First-principles data

Crystal	Space group	Method	Result
ZrTi2Sb3	Pmc21	DFT (r2SCAN)	Zr-4d N(EF) per eV per Zr atom 0.69; Ti-3d N(EF) per eV per Ti atom 0.60; Sb-5s N(EF) per eV per Sb atom 0.004; Sb-5p N(EF) per eV per Sb atom 0.092
MnGa4Al	I4/mcm	DFT (r2SCAN)	Mn-3d N(EF) per eV per Mn atom 0.74; Ga-4s N(EF) per eV per Ga atom 0.055; Ga-4p N(EF) per eV per Ga atom 0.30; Al-3p N(EF) per eV per Al atom 0.13
scandium palladium germanide ScPd₃Ge₂	C2/m, monoclinic	DFT (r2SCAN)	Sc-3d N(EF) per eV per Sc atom 0.87; Pd-4d N(EF) per eV per Pd atom 0.31; Ge-4s N(EF) per eV per Ge atom 0.040; Ge-4p N(EF) per eV per Ge atom 0.48
ordered Ba₀.₅Sr₂.₅Bi₂	C2/m, monoclinic	r2SCAN+rVV10	Ba-5d N(EF) per eV per Ba atom 0.020; Sr-4d N(EF) per eV per Sr atom 0.020; Bi-6s N(EF) per eV per Bi atom 0.001; Bi-6p N(EF) per eV per Bi atom 0.036
titanium rhodium germanide Ti₆RhGe₂	P6̄2m, hexagonal	DFT (r2SCAN)	Ti-3d N(EF) per eV per Ti atom 0.67; Rh-4d N(EF) per eV per Rh atom 0.21; Ge-4s N(EF) per eV per Ge atom 0.007; Ge-4p N(EF) per eV per Ge atom 0.15
Cs3GaSn4	Pmmn	DFT (r2SCAN)	Ga-4s N(EF) per eV per Ga atom 0.002; Ga-4p N(EF) per eV per Ga atom 0.54; Sn-5s N(EF) per eV per Sn atom 0.023; Sn-5p N(EF) per eV per Sn atom 0.53
AgInSn3	C2/m	DFT (r2SCAN)	Ag-4d N(EF) per eV per Ag atom 0.055; In-5s N(EF) per eV per In atom 0.13; In-5p N(EF) per eV per In atom 0.34; Sn-5s N(EF) per eV per Sn atom 0.089; Sn-5p N(EF) per eV per Sn atom 0.39
Ta₅Nb₆Rh intermetallic	Cmmm, orthorhombic	DFT (r2SCAN)	Ta-5d N(EF) per eV per Ta atom 0.95; Nb-4d N(EF) per eV per Nb atom 0.90; Rh-4d N(EF) per eV per Rh atom 0.29
Cu₃GeS₄	I4̄2m, tetragonal	DFT (r2SCAN)	Cu-3d N(EF) per eV per Cu atom 0.72; Ge-4s N(EF) per eV per Ge atom 0.010; Ge-4p N(EF) per eV per Ge atom 0.041; S-3p N(EF) per eV per S atom 0.59
L12 Au₃Cu	-	DFT (r2SCAN)	Cu-3d N(EF) per eV per Cu atom 0.064; Au-5d N(EF) per eV per Au atom 0.097
La2Ga5Al3	Ibam	DFT (r2SCAN)	La-5d N(EF) per eV per La atom 0.53; La-4f N(EF) per eV per La atom 0.14; Ga-4s N(EF) per eV per Ga atom 0.071; Ga-4p N(EF) per eV per Ga atom 0.18; Al-3p N(EF) per eV per Al atom 0.17
Zr4Ni3Ir	Pmm2	DFT (r2SCAN)	Zr-4d N(EF) per eV per Zr atom 0.81; Ni-3d N(EF) per eV per Ni atom 0.26; Ir-5d N(EF) per eV per Ir atom 0.24
TiFeRh₂ intermetallic	P4/mmm, tetragonal	DFT (r2SCAN)	Ti-3d N(EF) per eV per Ti atom 0.77; Fe-3d N(EF) per eV per Fe atom 1.25; Rh-4d N(EF) per eV per Rh atom 0.36
yttrium cobalt phosphide YCo₂P₂	P4/nmm, tetragonal	DFT (r2SCAN)	Y-4d N(EF) per eV per Y atom 0.43; Co-3d N(EF) per eV per Co atom 0.58; P-3p N(EF) per eV per P atom 0.20
titanium vanadium zinc carbide TiV₃Zn₂C₂	P3m1, trigonal	DFT (r2SCAN)	Ti-3d N(EF) per eV per Ti atom 1.06; V-3d N(EF) per eV per V atom 1.11; Zn-3d N(EF) per eV per Zn atom 0.025; C-2p N(EF) per eV per C atom 0.055
Ca₂₈Al₁₁ intermetallic	Imm2, orthorhombic	DFT (r2SCAN)	Ca-3d N(EF) per eV per Ca atom 0.15; Al-3p N(EF) per eV per Al atom 0.15
scandium gallium antimonide Sc₁₀Ga₃Sb₃	P6̄2m, hexagonal	DFT (r2SCAN)	Sc-3d N(EF) per eV per Sc atom 0.76; Ga-4s N(EF) per eV per Ga atom 0.004; Ga-4p N(EF) per eV per Ga atom 0.17; Sb-5s N(EF) per eV per Sb atom 0.007; Sb-5p N(EF) per eV per Sb atom 0.054
yttrium rhodium hydride YRhH₃	Cmcm, orthorhombic	DFT (r2SCAN)	Y-4d N(EF) per eV per Y atom 0.18; Rh-4d N(EF) per eV per Rh atom 0.22; H-1s N(EF) per eV per H atom 0.021
ScCoGa₄ intermetallic	Cmcm, orthorhombic	DFT (r2SCAN)	Sc-3d N(EF) per eV per Sc atom 0.44; Co-3d N(EF) per eV per Co atom 0.62; Ga-4s N(EF) per eV per Ga atom 0.037; Ga-4p N(EF) per eV per Ga atom 0.17
Y₂AgAl₃ intermetallic	Fmmm, orthorhombic	DFT (r2SCAN)	Y-4d N(EF) per eV per Y atom 1.05; Ag-4d N(EF) per eV per Ag atom 0.098; Al-3p N(EF) per eV per Al atom 0.32
SrSc₅In₃ intermetallic	P6₃/mcm, hexagonal	DFT (r2SCAN)	Sc-3d N(EF) per eV per Sc atom 1.09; Sr-4d N(EF) per eV per Sr atom 0.42; In-5s N(EF) per eV per In atom 0.005; In-5p N(EF) per eV per In atom 0.15
Zr₂Fe₃Co intermetallic	P6₃/mmc, hexagonal	DFT (r2SCAN)	Zr-4d N(EF) per eV per Zr atom 0.71; Fe-3d N(EF) per eV per Fe atom 0.55; Co-3d N(EF) per eV per Co atom 0.51
Hf₃CuZn₂ intermetallic	P4/mmm, tetragonal	DFT (r2SCAN)	Hf-5d N(EF) per eV per Hf atom 1.23; Cu-3d N(EF) per eV per Cu atom 0.31; Zn-3d N(EF) per eV per Zn atom 0.017
Sb	Cmce	r2SCAN+rVV10	Sb-5s N(EF) per eV per Sb atom 0.012; Sb-5p N(EF) per eV per Sb atom 0.071
Sr₆Rh₂Pd intermetallic	P3̄1m, trigonal	DFT (r2SCAN)	Sr-4d N(EF) per eV per Sr atom 0.41; Rh-4d N(EF) per eV per Rh atom 0.15; Pd-4d N(EF) per eV per Pd atom 0.034
VTa₂Te₂Se₄	P3m1, trigonal	r2SCAN+rVV10	Ta-5d N(EF) per eV per Ta atom 0.93; V-3d N(EF) per eV per V atom 0.25; Te-5s N(EF) per eV per Te atom 0.001; Te-5p N(EF) per eV per Te atom 0.065; Se-4p N(EF) per eV per Se atom 0.11
AuH3SI3	Pc	r2SCAN+rVV10	Au-5d N(EF) per eV per Au atom 0.12; H-1s N(EF) per eV per H atom 0.00; S-3p N(EF) per eV per S atom 0.002; I-5p N(EF) per eV per I atom 0.12
ScHf2Ti3	P-62m	DFT (r2SCAN)	Sc-3d N(EF) per eV per Sc atom 0.45; Hf-5d N(EF) per eV per Hf atom 0.55; Ti-3d N(EF) per eV per Ti atom 0.71
CrAu₆Zn₂ intermetallic	P1̄, triclinic	DFT (r2SCAN)	Cr-3d N(EF) per eV per Cr atom 0.46; Au-5d N(EF) per eV per Au atom 0.070; Zn-3d N(EF) per eV per Zn atom 0.005
ScHf₃Ni₄ intermetallic	Pm, monoclinic	DFT (r2SCAN)	Sc-3d N(EF) per eV per Sc atom 0.71; Hf-5d N(EF) per eV per Hf atom 0.84; Ni-3d N(EF) per eV per Ni atom 0.28
ordered PdIn₀.₇₅Ga₀.₂₅	R3, rhombohedral	DFT (r2SCAN)	Pd-4d N(EF) per eV per Pd atom 0.18; In-5s N(EF) per eV per In atom 0.088; In-5p N(EF) per eV per In atom 0.28; Ga-4s N(EF) per eV per Ga atom 0.089; Ga-4p N(EF) per eV per Ga atom 0.31
Ti2VZnN	P4/mmm	DFT (r2SCAN)	Ti-3d N(EF) per eV per Ti atom 0.53; V-3d N(EF) per eV per V atom 0.19; Zn-3d N(EF) per eV per Zn atom 0.010; N-2p N(EF) per eV per N atom 0.018